Within r²SCAN, Lu2Ru3Pt [R-3m] is found to have a volume of 17.2 Å³ per atom.